Computed values

- amorphous SiO₂ surface at a coverage of 4.1 OH per nm², N atom (bonded to 2 C and Hf; one of 3 alike) of intact adsorbed Hf(NEtMe)4, areal coverage of 0.69 per square nanometer: PBEsol ΔSCF on r²SCAN+rVV10 geometries (remark: not checked against measurements; one small patch, and a learned potential made the glass; the surface is metastable, as it has a lower form; at best metastable, as a reacted form is lower) N 1s CLS (reference: N bound to 2 C and 1 Hf in gas-phase TEMAHf) 0.22 eV
- SiO₂-covered Si₃N₄, N atom (bonded to 3 Si at 1.70 to 1.71 Å; 3.3 Å from the defect's centre; 5.6 Å into the amorphous Si3N4 from the interface) at a Si dangling bond (backed by three N) (charge -1; 6.9 Å into the amorphous Si3N4 from the interface) in a stack: r²SCAN ΔSCF on HSE06 geometries (remark: atoms' shifts narrowly missed their lab check; one small model of the interface) N 1s CLS vs. the same atom with the defect absent -0.63 eV
- OH-terminated m-ZrO₂(1̄11) (4.5 bridging OH nm⁻²), N atom (in C4H12NSi; bonded to 2 C and Si, and to Zr of the surface) of the adsorbed product of the step O-H* + SiH2(NEt2)2 → O-SiH2(NEt2)* + HNEt2, areal coverage of 0.75 per square nanometer: r²SCAN ΔSCF on r²SCAN+rVV10 geometries (remark: not checked against measurements; the product may have lower forms) core-level N 1s binding-energy shift (relative to N bonded to 2 C and Si in gaseous SiH2(NEt2)2) 0.01 eV, initial-state part of the N 1s shift (relative to N bonded to 2 C and Si in gaseous SiH2(NEt2)2) 1.22 eV, final-state (screening) part of the N 1s shift (relative to N bonded to 2 C and Si in gaseous SiH2(NEt2)2) -1.21 eV
- wurtzite AlN in P63mc, Ag on Al's site, charge -2, atom: N with 3 Al at 1.80 to 1.81 Å and 1 Ag at 2.24 Å, 2.2 Å from the defect: HSE06 ΔSCF on r²SCAN geometries (remark: such values missed their lab check) N 1s core-electron binding energy shift (ΔCEBE) relative to the pristine lattice -2.06 eV